Compound	Space group	Case	Theory	Result	measured
AlInI3	P21/c	-	r2SCAN	volume 41.6 Å³/atom	-
ordered GeTe0.4S1.6	P-4	-	r2SCAN	ΔHf -0.31 eV atom⁻¹	-
MgO	P63/mmc	-	r2SCAN	shear modulus μ 98 GPa; Young modulus 244 GPa	MgO (Fm-3m): Young's modulus 310 GPa (ceramic, 298 K); MgO (periclase, Fm-3m): shear modulus 129.4 GPa
K8OSe3	Pm-3m	-	HSE06	ΔHf -1.09 eV atom⁻¹	-
VWO4	Pbcn	-	r2SCAN	crystal density 7.87 g cm⁻³; ΔE vs. competing phases 37 meV per atom; cohesion energy 6.41 eV atom⁻¹; density of states at the Fermi level 0.32 per eV per atom	-
V2Mg15O18	C2	-	r²SCAN+U	ΔHf -2.96 eV atom⁻¹	-
W3Zn3O8	R3m	start: r²SCAN	G0W0 from r²SCAN	lowest direct QP gap from one-shot GW starting from r2SCAN 2.10 eV; r2SCAN-based G0W0 direct–fundamental gap difference 0.15 eV	-
GaWO6H3	P63	-	r²SCAN+rVV10	ΔHf -1.73 eV atom⁻¹	-
CuNd2KS4(001) surface	Cmcm	-	r2SCAN	E_surf 0.51 J/m2	-
Sr4NaSiS4	P-42m	-	r2SCAN	volume 27.0 Å³/atom	-
SnMgNa2Si4O12(110) surface	P2/c	-	r2SCAN	E_surf 1.27 J/m2	-
RhCo2(101) surface	C2/m	-	r2SCAN	E_surf 2.27 J/m2	-